{"formula": "AsTe₂", "sg": "C2/m", "case": "[001]–[010] shear strain: +4.5%", "xc": "PET-OMat-S (machine-learned potential)", "lowest q = 0 optical phonon frequency ν_opt (minus sign if imaginary) [cm⁻¹]": -36.01}